First-principles data

## Sr2CaMgO4 (Cmmm, No. 65)
DFT-r2SCAN results
remark: doubtful: the cell and its end members may not have kept one structure
E_mix (ref. Ca3MgO4 and Sr3MgO4, both Cmmm): 63.61 meV atom⁻¹

## SrCa2MgO4 (Cmmm)
DFT (LDA) results
remark: doubtful: it includes the strain energy of another functional's geometry
E_mix (ref. Ca3MgO4 and Sr3MgO4, both Cmmm): -4.717 meV atom⁻¹